We ran HSE06 hybrid DFT on La$_4$SnSe$_2$S (space group #139) and found that its computed band gap E$_g$ is 0.00 eV. We ran r2SCAN+D3(BJ) on Cu2Si2S3O3 (space group Pmm2) and found that its density of states N(E) averaged over approximately E$_F$ ± 0.4 eV is 0.236 states/eV per atom, its spin polarization near the Fermi level is -41.67 % and its largest atomic spin magnetic moment is 0.269 μB. When Cs$_2$Al$_2$P$_2$S (space group #12) (-1% biaxial strain parallel to (001)) is calculated with PET-OMat-S (machine-learned potential), the mean atomic volume is 28.4 Å³ per atom. When Hf$_2$ZrTiN$_4$ (space group #99) is calculated with PET-OMat-S (machine-learned potential) (remark: without LO-TO splitting), the top zone-centre optical mode is 609 1/cm. When Fr$_2$CuAgTiTe$_4$ (space group #21) is calculated with r2SCAN meta-GGA, the computed band gap E$_g$ is 1.27 eV. When BeZn$_4$Se$_2$Te$_3$ (space group #8) is calculated with HSE06 hybrid DFT, the mean Zn-site bond distance (CN = 4) is 2.574 Å. We ran PET-OMAD-S (machine-learned potential) on Mg$_3$PbSe$_4$ (space group #121) and found that its elastic modulus C$_{44}$ is 3.80 GPa, its Poisson's ratio (Voigt–Reuss–Hill average) is 0.435, its isotropic aggregate V$_P$ is 3.324 km s⁻¹, its transverse sound velocity v$_t$ of the polycrystalline aggregate is 1.126 km s⁻¹ and its Θ$_D$ (elastic) is 124.2 K. When Ga$_4$P$_2$BiSb (space group #115) is calculated with DFT (PBEsol), the modulus of rigidity (Hill average) is 32.35 GPa, the polycrystalline Young's modulus (Hill) is 82.38 GPa, the elastic modulus C$_{11}$ is 106.8 GPa, the elastic modulus C$_{12}$ is 31.79 GPa, the elastic modulus C$_{13}$ is 43.07 GPa and the elastic modulus C$_{33}$ is 95.48 GPa.